First-principles data

rhombohedral Fe3Ni4 (space group R-3m, #166), Ga atom occupying a Fe lattice site (Ga_Fe) (site 2 of 2), 16.7% Ga doping by DFT-r2SCAN => density of states N(E) averaged over approximately E_F ± 0.4 eV 0.826 states/eV per atom, spin polarization near E_F -63.06 %, net spin magnetic moment per cell 19.03 μ_B, largest local spin magnetic moment μ_spin 2.882 μ_B